[DFT-PBE] trigonal GeSi5C6 [P3m1, trigonal], on the lattice of PbSi5C6: mean electron mass = 0.46 electron masses